Calculated properties

Compound & Space group & Case & Method & Remark & Result \\
\hline
amorphous In-Ga oxide (In:Ga = 2:1) & - & O atom (neighbours In at 2.16 Å (which has 5 O), In at 2.18 Å (4 O), In at 2.27 Å (5 O), In at 2.30 Å (6 O); 2.48 Å from the defect) at an O vacancy holding one H (charge +1; as H on metal; the missing O was bonded to 2 In and 1 Ga; nearest metals In at 1.9 Å, Ga at 2.0 Å, In at 2.5 Å, In at 3.4 Å and In at 3.4 Å) & HSE06 on r2SCAN geometries & such values missed their lab check; a learned potential made the glass & ¹⁷O QCC (C_Q) -1.95 MHz; electric-field-gradient (EFG) asymmetry η 0.58 \\
single Co adatom on bare Si0.5Ge0.5(100), with buckled dimers (p(2×2)) & - & including any reaction with the surface & PBEsol & the same calculation in r2SCAN+rVV10 missed its lab check; an atom lies within the surface; it reacts with the surface, and a lower structure may well be missing & energy gain on adsorption of an isolated atom, E(slab) + E(free atom) − E(adatom/slab) 5.43 eV \\
molecule of O2 occupying an interstice in an amorphous oxide of In and Zn in the atomic ratio 1:3 & - & at a site beside a void where it rests at charge 0 as a triplet O2 molecule, with O bonded to Zn at 2.45 Å, In at 2.46 Å, and O bonded to Zn at 2.34 Å, Fermi level at the conduction band minimum, against O2 gas & HSE06 & a learned potential made the glass; not checked against measurements, and a related check on crystals missed; without dispersion; one site in one model & E_f (q = -1) 0.63 eV; E_f (q = -2) 0.33 eV \\
4H-SiC & - & vanadium incorporated on the silicon sublattice neighboring sulfur incorporated on the carbon sublattice, 4H polytype, charge +1, spin 1, on the quasi-cubic site of C and the quasi-cubic site of Si, about C3v symmetry, nucleus: C with 4 Si at 1.87 to 1.89 Å, 4.05 Å from the atom with the most spin, mean of 6 alike & PBEsol on HSE06 geometries & - & A_iso(¹³C) 4.29 MHz; dipolar part of the ¹³C hyperfine interaction, (A∥ − A_iso)/2 0.54 MHz; integrated spin magnetization in the atom's Voronoi volume 0.008 electrons \\
BN & F-43m & iridium incorporated on the boron sublattice (Ir_B) & HSE06 & spin-orbit coupling matters here, and is left out; less sure for a partly filled d or f shell; a charge may not be stable; the host's gap may be too narrow & (2-/-) defect level above the top of the valence band 5.54 eV; (2-/-) defect level below the bottom of the conduction band 0.25 eV \\
an N dangling bond (backed by two Ga and one Al) with S in place of the N near the interface of SiO2 on the polar faces of Al0.25Ga0.75N & - & 1.1 Å into the Al0.25Ga0.75N from interface 2, the N face, (000-1), of Al0.25Ga0.75N against SiO2 & HSE06 & one site in one model & net spin magnetic moment in charge state 0 0.00 μ_B; nearest-neighbor distance of the S atom, to Ga, charge state 0 2.223 angstrom; IAO partial charge on S (charge state 0) -0.19 e \\
amorphous ternary oxide containing gallium and zinc in a mole ratio of 5 to 1 & - & Ga atom (bonded to 4 O; 1.81 Å from the defect) at an O vacancy (charge +2; the missing O was bonded to 2 Ga and 1 Zn; nearest metals Ga at 1.8 Å, Zn at 2.4 Å, Ga at 2.5 Å, Ga at 3.2 Å and Ga at 3.5 Å) & HSE06 on r2SCAN geometries & such values missed their lab check; a learned potential made the glass & ⁷¹Ga QCC (C_Q) -28.9 MHz \\
clean TiN(100) surface & - & Si atom (in C4H12NSi; bonded to 2 H and N, and to N of the surface) of the adsorbed product of the step SiH2(NEt2)2 → SiH2(NEt2)* + NEt2*, coverage 0.86 per nm² & PBEsol ΔSCF on r2SCAN+rVV10 geometries & its lab check passed, but had no case like this; the program warned about the relaxation's electronic state; the product may have lower forms; the hole is probably overscreened in this small cell & Si 2p3/2 binding energy (referenced to the Fermi level, calibrated to one measured line) 101.84 eV \\
amorphous ternary oxide containing indium and gallium in a mole ratio of 1 to 5 & - & Ga atom (bonded to 5 O; 3.88 Å from the defect) (the higher in shift of 2 such) at an O vacancy (charge 0; the missing O was bonded to 3 Ga; nearest metals Ga at 1.4 Å, Ga at 1.6 Å, Ga at 2.8 Å, Ga at 3.2 Å and Ga at 3.4 Å) & r²SCAN & not checked against measurements; a learned potential made the glass; with the core hole its sign may differ & initial-state gallium 1s core-electron binding energy minus its mean value in the film without defects 0.25 eV; initial-state Ga 1s core-level shift (CLS) from the same atom's binding energy in the pristine structure 0.09 eV \\
amorphous ternary oxide containing indium and gallium in a mole ratio of 1 to 2 & - & O atom (bonded to 1 In and 2 Ga; 3.95 Å from the defect) at interstitial H (charge -1; as a hydroxyl; nearest metals In at 2.5 Å, In at 2.5 Å, In at 2.5 Å, Ga at 2.9 Å and Ga at 3.1 Å) & r²SCAN & such values missed their lab check; a learned potential made the glass; metals trap two of the electrons, and in HSE06 such forms are almost never as stable as charge +1; includes a lasting rearrangement of the glass & ¹⁷O QCC (C_Q) 4.16 MHz; electric-field-gradient (EFG) asymmetry η 0.89 \\
mixed OH- and H-terminated Ge(100)-(2×1), one of each on every dimer, OH all on one side of the dimer row & - & reaction O-H* + Ti(NMe2)4 → O-Ti(NMe2)3* + HNMe2 (first ligand exchange), 1.28 nm² cell & r2SCAN+rVV10 & this method missed its lab check on barriers; a lower path may exist & activation barrier from the adsorbed state 0.08 eV; energy of the transition state above the separated reactants -0.90 eV; reverse activation energy from the adsorbed products 0.68 eV; overall kinetic barrier for reaction and desorption (largest cumulative climb between any state and a later one) 0.18 eV \\
the sublimation 1/3 Sn3(Me)6S3(s) → SnC2H6S(g) & - & molecular crystal, space group P43212, 4 formula units per primitive cell & rev-vdW-DF2 & this method missed its lab check on differences between like compounds & change in zero-point vibrational energy (ZPVE) upon sublimation -5.6 kJ mol⁻¹ \\
AlH2(N(CH3)2) adsorbed on Al/Ru-terminated RuAl(110) & - & - & RPBE//rev-vdW-DF2 & the same calculation in rev-vdW-DF2 missed its lab check on binding energies & ΔG_ads (harmonic approximation, 200 °C, 10 Pa) -1.93 eV; ΔG_ads (harmonic approximation, 300 °C, 10 Pa) -1.68 eV; ΔG_ads (harmonic approximation, 400 °C, 10 Pa) -1.44 eV \\
perovskite SrZrO3 with 1 substitutional Ga_Zr and 1 interstitial H in 8 formula units & - & lowest arrangement found, stress-free, space group P1 & HSE06 on r2SCAN+rVV10 geometries & not checked against measurements & computed bandgap energy 5.3 eV \\
monoclinic ZrO2 & P21/c & S on O's site, charge -1, spin 1/2, on the O site with 3 Zr at a mean 2.09 Å, about C1 symmetry & PBEsol on HSE06 geometries & - & total net spin on oxygen atoms 0.30 electrons; total net spin on sulfur atoms 0.01 electrons; total net spin on zirconium atoms 0.69 electrons \\
bare Ag(111) & - & ordered monolayer of the phosphonic acid C11H23O3P (R-PO(OH)2 → RPO3H* + ½ H2, R = undec-10-enyl), 3.97 molecules per nm², 2 per cell & rev-vdW-DF2 & this kind of calculation missed its lab check; such changes were mostly too negative & ΔWF upon coating -0.24 eV \\
gas-phase formation of NbClI4 and BCl2I from NbI5 and BCl3 via ligand exchange & - & - & PW6B95-D3(BJ)//ωB97X-D3(BJ) & not checked against measurements & ΔH_rxn at 298 K 24.4 kJ mol⁻¹ \\
bixbyite Y2O3 & - & antimony incorporated on the yttrium sublattice (Sb_Y), on the Y site with 6 O neighbours at a mean 2.28 Å, net spin 0 μB at charge 0 and 1 μB at charge -1, in a metastable form at charge 0 & HSE06 & one charge is never the lowest (negative U); one vibration describes it poorly; such values missed their lab check & Huang–Rhys S of the final charge state 0 after a vertical transition at the geometry of charge state -1 69; effective phonon energy at charge 0, 0/-1 configuration coordinate 24 meV; effective phonon energy at charge -1, 0/-1 configuration coordinate 21 meV \\
amorphous ternary oxide containing indium and zinc in a mole ratio of 2 to 1 & - & In atom (bonded to 5 O; 2.53 Å from the defect) at an O vacancy with one H 3.8 Å away (charge -1; as H on metal; the missing O was bonded to 3 In and 1 Zn; the metals nearest to the vacant site are Zn at 1.8 Å, In at 1.8 Å, In at 2.2 Å, Zn at 2.9 Å and In at 3.2 Å) & HSE06 on r2SCAN geometries & such values missed their lab check, which had only other elements; a learned potential made the glass; it may ionize in a larger cell; metals trap two of the electrons, and in HSE06 such forms are almost never as stable as charge +1; the sign means little, as η is near 1 & C_Q (e²qQ/h) of ¹¹⁵In 77 MHz \\
reaction AlCpI2* → AlI2* + (Cp)* on Al/Cu-terminated θ-CuAl2(101) & - & - & r2SCAN+rVV10//rev-vdW-DF2 & this method puts whole depositions too far uphill & reaction energy at infinite separation of the adsorbed species 0.20 eV \\
gaseous RuEt & - & name: ethylruthenium & binary-encounter-Bethe (BEB) theory on G0W0 levels//ωB97X-D3(BJ) & not checked against measurements; a species has a lower, rearranged form & electron-impact ionisation rate coefficient for Maxwellian electrons at kT = 2 eV 1.5e-15 m³/s; electron-impact ionisation rate coefficient for Maxwellian electrons at kT = 3 eV 7.7e-15 m³/s; electron-impact ionisation rate coefficient for Maxwellian electrons at kT = 5 eV 3.4e-14 m³/s; electron-impact ionisation rate coefficient for Maxwellian electrons at kT = 10 eV 1.3e-13 m³/s \\
reaction Ru(EtCp)(dmpd)* → Ru(cyclo[C(CH2CH3)CCHCHCH])(dmpd)* + H* on Ru(10-15) precovered with 5.9 NH per nm² & - & 1.69 nm² cell, dmpd: 2,4-dimethylpentadienyl & optB88-vdW//rev-vdW-DF2 & the same calculation in rev-vdW-DF2 missed its lab check on clean surfaces' barriers; the layer rearranges into a higher form than its reference, and a lower one may exist; the search may have missed a lower arrangement of the layer & activation energy (E_a) relative to the adsorbed reactant state 1.15 eV; transition-state level on the energy profile, with the gas-phase reactant as zero -1.01 eV \\
MgO & Fm-3m & mode I cleavage on (111), cut between atomic planes 1.21 Å apart, with O outermost on one side and Mg on the other & r²SCAN & - & unrelaxed E_sep (opening δ = 1.4 Å) 9.307 J m⁻²; unrelaxed E_sep (opening δ = 1.9 Å) 10.929 J m⁻²; unrelaxed E_sep (opening δ = 2.6 Å) 11.708 J m⁻²; unrelaxed E_sep (opening δ = 3.6 Å) 12.075 J m⁻² \\
initially bare Al(111), then modified (added F: 14.5 per nm²) & - & recoil ejection of F from the surface, kick along the outward normal to the F atom, which has 1 F-Al bond to the surface and is outermost, 0.83 nm² cell at 0 K & RPBE on r2SCAN geometries & the same calculation in r2SCAN missed its lab check on differences between elements' cohesive energies & energy cost of removing a neutral fluorine atom with all atomic positions fixed 6.75 eV \\
beta-Ga2O3 & - & zirconium–iron complex (Zr_Ga–Fe_Ga), charge +1, spin 5/2, on the Ga site with 6 O at a mean 2.00 Å and the Ga site with 6 O at a mean 2.00 Å, about C1 symmetry, nucleus: O with 3 Ga at 1.87 to 2.10 Å and 1 Fe at 2.05 Å, 2.05 Å from the atom with the most spin & HSE06 & - & ¹⁷O Fermi contact term -9.96 MHz; anisotropic ¹⁷O hyperfine coupling constant b (A∥ = a + 2b) -2.94 MHz; nuclear quadrupole coupling constant of ¹⁷O -2.58 MHz; EFG asymmetry (V_xx − V_yy)/V_zz 0.34; integrated spin magnetization in the atom's Voronoi volume 0.089 electrons; atomic s spin population ρ_s (PAW sphere) 0.006 electrons \\
gaseous P(OH)2 & - & name: dihydroxophosphorus & G0W0@ωB97X-D3(BJ)//ωB97X-D3(BJ) & not checked against measurements & negative of the energy of occupied level 1 relative to vacuum, counted from the highest, degenerate levels grouped 7.7 eV; negative of the energy of occupied level 2 relative to vacuum, counted from the highest, degenerate levels grouped 11.3 eV; negative of the energy of occupied level 3 relative to vacuum, counted from the highest, degenerate levels grouped 12.0 eV; negative of the energy of occupied level 4 relative to vacuum, counted from the highest, degenerate levels grouped 12.8 eV; negative of the energy of occupied level 5 relative to vacuum, counted from the highest, degenerate levels grouped 13.4 eV; negative of the energy of occupied level 6 relative to vacuum, counted from the highest, degenerate levels grouped 13.8 eV \\
Mg3CdTe4 & P-43m & interstitial Cu, an ordered alloy, in the growth that favours it most, with chemical potentials relative to the elements of 0 eV for Cu & r2SCAN+rVV10 with HSE06 band edges & a lower state may be missing; not checked against measurements & E_form at the VBM (q = +1) -0.34 eV; E_form at the VBM (q = 0) 2.27 eV; E_form at the VBM (q = -1) 4.47 eV; formation energy for E_F in the middle of the band gap 1.04 eV \\
a shorted capacitor of wurtzite Ga0.67Sc0.33N (0001) between Ir-ended IrAl(001) electrodes & - & 8 cation planes thick, ordered alloy with zigzag chains of the rarer cation, CsCl-type IrAl strained to fit the film, abrupt single-domain model & PBEsol on r2SCAN+rVV10 geometries & the same calculation in HSE06 missed its lab check & n-type SBH (polarization away from the interface) 1.80 eV; electron barrier Φ_e at the interface with positive bound polarization charge 1.62 eV; Schottky barrier for holes Φ_Bp (P away from the contact) 1.24 eV; hole injection barrier at the electrode to which the polarization points 1.42 eV \\
isolated Mo adatom at the B-type step (triangular microfacet) on Co(0001) & - & - & transition-state theory on r2SCAN+rVV10 with RPBE's prefactor & this method missed its lab check on barriers & single-path rate of adatom descent at the step via the hopping mechanism at 25 °C 2600 s⁻¹; single-path rate of adatom descent at the step via the hopping mechanism at 100 °C 190000 s⁻¹; single-path rate of adatom descent at the step via the hopping mechanism at 250 °C 2.4e+07 s⁻¹; single-path rate of adatom descent at the step via the hopping mechanism at 400 °C 3.6e+08 s⁻¹ \\
metal-to-metal interface of fcc Cu(111) with an interfacial O dose of 28.6 × 10¹⁴ at/cm² & - & listed from the bottom up, close-packed rows parallel, the two leads twinned & r²SCAN & an idealized interface; a lower structure may exist & mean net atomic charge of interlayer O (Bader analysis) -1.14 e; min. O-Cu interatomic distance, d_min 1.82 angstrom \\
fluorinated rutile SnO2(110) slab with 9.3 surface F per nm² & - & reaction Sn(SCH3)2* + 2 F* → Sn vacancy + SnF2(SCH3)2(g) at a top Sn atom (originally bonded to 5 O and 1 F), 1.29 nm² cell & rev-vdW-DF2//r2SCAN+rVV10 & not checked against measurements; a state may be metastable; sensitive to the slab's thickness & ΔE_des of the etch product 2.75 eV \\
Ir & Fm-3m & Mn_Ir-N_i pair, 108-site supercell, 3.22 Å apart, sharing 2 host neighbours, N beside 4 Ir & PBEsol on rescaled r2SCAN geometries & not checked against measurements & binding energy (positive for attraction) 0.001 eV \\